Computed values

InGa5Al (P4/mmm) was studied in r²SCAN, where its C11 equals 75.9 GPa, its C12 equals 34.4 GPa, its C13 equals 46.7 GPa, its C33 equals 69.2 GPa, its C44 equals 7.3 GPa and its C66 equals 8.3 GPa.
Within r²SCAN+U, CaO9P2V2 (Pnma) is found to have a C44 of 31.7 GPa, a C55 of 38.1 GPa and a C66 of 64.3 GPa.
Ag2In2La3 (C2/m) was studied in r²SCAN, where its C11 equals 79.7 GPa, its C12 equals 40.8 GPa, its C13 equals 34.8 GPa, its C22 equals 80.9 GPa, its C23 equals 46.1 GPa and its C33 equals 77.9 GPa.
C12H20CuN12Na2O18 (P-1) was studied in r²SCAN+rVV10, where its C24 equals 21.0 GPa, its C25 equals 4.3 GPa, its C26 equals -4.8 GPa, its C34 equals -3.3 GPa, its C35 equals 20.2 GPa and its C36 equals -11.0 GPa.
Within r²SCAN, As2Mg2Pd5 (P4/mmm) is found to have a C11 of 167 GPa, a C12 of 53.2 GPa, a C13 of 123 GPa, a C33 of 160 GPa, a C44 of 6.3 GPa and a C66 of 6.6 GPa.
Ca2CuNi3Si2 (P3m1) was studied in r²SCAN, where its C11 equals 219 GPa, its C12 equals 76.3 GPa, its C13 equals 27.5 GPa, its C33 equals 124 GPa, its C44 equals 22.4 GPa and its C14 equals -0.2 GPa.
Within r²SCAN, CaAl2Si6O16·5H2O (P21) is found to have a C44 of 35.5 GPa, a C55 of 26.7 GPa, a C66 of 31.1 GPa, a C15 of -3.7 GPa, a C25 of -14.9 GPa and a C35 of -5.3 GPa.
TiOF (titanium(III) oxyfluoride) (P2/m) was studied in r²SCAN+U, where its C46 equals -15.7 GPa.
FeNbTe2 (P21/c) was studied in r²SCAN+rVV10, where its C44 equals 43.3 GPa, its C55 equals 15.2 GPa, its C66 equals 1.2 GPa, its C15 equals -0.4 GPa, its C25 equals 1.8 GPa and its C35 equals -2.1 GPa.
C10H16O4S2 (P-1) was studied in r²SCAN+rVV10, where its C44 equals 9.0 GPa, its C55 equals 10.8 GPa, its C66 equals 6.8 GPa, its C14 equals -1.6 GPa, its C15 equals 1.1 GPa and its C16 equals 0.6 GPa.
Mg7Sc6 (R-3m) was studied in r²SCAN, where its C11 equals 93.1 GPa, its C12 equals 33.8 GPa, its C13 equals 27.5 GPa, its C33 equals 91.0 GPa, its C44 equals 18.8 GPa and its C14 equals 3.3 GPa.
CoGeY (Pnma) was studied in r²SCAN, where its C44 equals 87.3 GPa, its C55 equals 68.7 GPa and its C66 equals 69.7 GPa.